First-principles data

Na3BiS4 (P63/mmc) was studied in r²SCAN+rVV10, where its calculated density equals 3.78 g/cm3, its energy above the lowest-energy combination of other phases equals 33 meV per atom and its cohesive energy of the solid equals 3.20 eV atom⁻¹.
Hf1 I6 Rb2 (P-3, trigonal) was studied in rev-vdW-DF2, where its calculated density equals 4.95 g/cm3.